When arsenic at a substitutional site paired with a silicon interstitial in diamond cubic Si (net spin 1 μB at charge 0 and 0 μB at charge -1) is calculated with r2SCAN (remark: it has rearranged away from the named sites; other motions may carry the capture; one vibration describes it poorly; such barriers missed their lab check, and real ones can be far lower), the Marcus barrier for electron capture in charge state 0 is 0.05 eV and the Marcus barrier height for hole trapping at the defect with charge -1 is 0.42 eV.